ordered Sb2Te1.5Se1.5 (20-1) surface [Cm] by r²SCAN+rVV10 -> surface energy 0.35 J/m²
HfC2N4 (11-1) surface [C2/c] by r²SCAN -> surface energy 0.36 J/m²
LiZnGeO5B (001) surface [Pbam] by r²SCAN -> surface energy 0.89 J/m²
FeGa [P4/mmm], (110) surface by r²SCAN -> surface energy 1.45 J/m²
Ba3SiO [Pnma], (100) surface by r²SCAN -> surface energy 0.47 J/m²
Cs8S4H7Se3F (021) surface [Pm] by r²SCAN+rVV10 -> surface energy 0.28 J/m²
VW [Fd-3m], (331) surface by r²SCAN -> surface energy 3.28 J/m²
In3Li3SiTe4Se4 (110) surface [P2] by r²SCAN+rVV10 -> surface energy 0.45 J/m²